Computed values

free-standing (100) slab of polar orthorhombic (Pca21) HfO2 with 6 cation layers, polar axis c, 1×2 cell, bare, doped with 1 Mg for Hf and 1 O vacancy per 51 Å² cell, dopants in the middle layers | r²SCAN on r²SCAN+rVV10 geometries (remark: not checked against measurements; the doped film is only metastable; includes a rearrangement of a face) | solution energy (taking up rock-salt MgO and giving off monoclinic HfO2) 1.567 eV per Mg | magnitude of the change on doping in the vacuum-level step 0.23 eV
a free-standing (100) film of 6 cation layers cut from polar orthorhombic (Pca21) ZrO2, polar axis c, 1×2 cell, bare, doped with 1 Mg for Zr and 1 O vacancy per 51 Å² cell, dopants in the second cation layer | PBEsol on r²SCAN+rVV10 geometries (remark: not checked against measurements) | solution energy (taking up rock-salt MgO and giving off monoclinic ZrO2) 0.646 eV per Mg | change on doping in the vacuum-level step (face near the dopants minus far face) 0.16 eV
free-standing Hf0.5Zr0.5O2 slab (parent phase: tetragonal P42/nmc, orientation: (101), cation layers: 6), indexed on a 3.6 × 3.6 × 5.2 Å cell, Hf and Zr in alternate planes, bare, doped with 1 Mg for Hf and 1 O vacancy per 45 Å² cell, dopants in the outermost cation layer | r²SCAN+rVV10 (remark: not checked against measurements; the doped film is only metastable) | solution energy (taking up rock-salt MgO and giving off monoclinic HfO2) 0.126 eV per Mg | change on doping in the vacuum-level step (face near the dopants minus far face) -0.20 eV